crystal & symmetry & system & theory & result \\
\hline
tetragonal La2ReO5 & I4/m, #87 & neutral vacancy on the La sublattice, La-rich & r²SCAN & defect formation enthalpy ΔHf 10.49 eV \\
orthorhombic AuSi & Cmcm, #63 & - & r²SCAN & atomic volume 22.0 A^3/atom \\
rhombohedral Y6TaO12 & R-3, #148 & neutral vacancy on the O sublattice & r²SCAN & total magnetic moment difference (cell with one vacancy minus perfect cell) -2.11 μ_B \\
Hg2CdZnS4 & I-42m & - & HSE06+D3 & calculated direct band gap 1.46 eV; calculated band-gap energy (incl. SOC) 1.45 eV; crystal density 6.32 g/cm³; E_hull (compound itself excluded from the hull) 10 meV per atom \\